## 4H-silicon carbide, vanadium incorporated on the Si sublattice complexed with F incorporated on the C sublattice, 4H polytype, charge +2, spin 1, on the hexagonal site of C and the quasi-cubic site of Si, about C1 symmetry, nucleus: Si with 4 C at 1.87 to 1.90 Å, 3.14 Å from the atom with the most spin, mean of 2 alike
r2SCAN on HSE06 geometries results
remark: the isotropic part lacks core polarization
²⁹Si a_iso: -18.5 MHz
²⁹Si anisotropic hyperfine parameter b (with A∥ = a + 2b): -1.28 MHz

## diamond cubic silicon, Se_{Si}–N_{Si} pair, charge 0, spin 1/2, about C3v symmetry, nucleus: Si with 4 Si at 2.36 Å, 4.45 Å from the atom with the most spin, mean of 3 alike
DD-PBE0 on HSE06 geometries results
remark: the cell is far too small for this state; sensitive to the k-mesh; the isotropic part lacks core polarization
²⁹Si a_iso: -14.5 MHz
²⁹Si anisotropic hyperfine parameter b (with A∥ = a + 2b): 0.04 MHz